Simulation summary

According to r²SCAN, AlSnCu (Ima2) has an average distance between Sn and its 15 nearest neighbours of 3.099 Å.